First-principles data

Q: What does r2SCAN+rVV10 give for C(0001) (graphite structure) with a NiAl(110) overlayer (remark: this method failed its lab check)?
A: The ideal work of separation is 0.37 J m-2, the W_ad (capped at 2γ_metal) is 0.37 J m-2 and the angle of contact is 144 degrees.

Task: estimate the r2SCAN+rVV10 result for a Mo3Al2C(100)/SnTe(100) stack (remark: this method failed a lab check: work of separation).
Answer: ideal work of separation 1.82 J m-2

Task: estimate the r2SCAN+rVV10 result for an YTaO4(001)/GaAs(110) stack.
Answer: ideal work of separation 0.81 J m-2, shortest film–substrate distance 1.94 Å and potential step due to the interface dipole -0.52 eV

Q: What does r2SCAN+rVV10 give for P63/m LaBr3(10-10) on P63/mmc InSe(0001)?
A: The ideal work of separation is 0.13 J m-2, the shortest film–substrate distance is 3.45 Å and the potential step due to the interface dipole is 0.04 eV.

Task: estimate the r2SCAN+rVV10 result for a MgSe2(100)/Bi2O2Se(101) stack.
Answer: ideal work of separation 0.30 J m-2, shortest film–substrate distance 3.16 Å and potential step due to the interface dipole 0.07 eV

Task: estimate the r2SCAN+rVV10 result for a NaCl(100)/Cu2WS4(001) stack.
Answer: ideal work of separation 0.27 J m-2, shortest film–substrate distance 3.02 Å and potential step due to the interface dipole 0.02 eV

Q: What does r2SCAN+rVV10 give for P21/c La2Si2O7(011) on R-3c LaAlO3(10-14)?
A: The ideal work of separation is 0.92 J m-2, the shortest film–substrate distance is 2.31 Å and the potential step due to the interface dipole is -1.77 eV.

Q: What does r2SCAN+rVV10 give for P-6m2 TaN(10-11) on Ia-3 La2O3(110) (remark: this method failed a lab check: work of separation)?
A: The ideal work of separation is 2.82 J m-2.

Q: What does r2SCAN+rVV10 give for F-43m ZnTe(110) on P63/mmc ScAl3C3(0001)?
A: The ideal work of separation is 1.54 J m-2, the shortest film–substrate distance is 2.10 Å and the potential step due to the interface dipole is 3.22 eV.

Q: What does r2SCAN+rVV10 give for a Se(10-10)/SrAgP(0001) stack?
A: The ideal work of separation is 1.20 J m-2, the shortest film–substrate distance is 2.34 Å and the potential step due to the interface dipole is 3.53 eV.

Q: What does r2SCAN+rVV10 give for an InGaP2(112) [zincblende (110)]/Si(110) stack, coincidence cell 2?
A: The work of separation W_sep is 2.67 J m-2, the shortest cross-interface distance d_min is 2.26 Å and the interface dipole barrier is -0.27 eV.

Task: estimate the r2SCAN+rVV10 result for a HfIr3(100)/Ni(100) stack.
Answer: ideal work of separation 5.17 J m-2, shortest film–substrate distance 2.43 Å and Φ(HfIr3) − Φ(Ni) 0.09 eV